Simulation summary

Calculations on Ag at the Ir position (Ag_Ir) (site 1 of 3) in CoIr4Si3Y2 [P-4m2, No. 115] (1/16 substitution) with DFT (r2SCAN) yield an a-axis length of 4.085 angstrom, a c-axis length of 9.971 angstrom, a mean distance between the dopant and its 4 nearest neighbours of 2.543 angstrom and a ΔV_atom/V_atom of 0.664 %.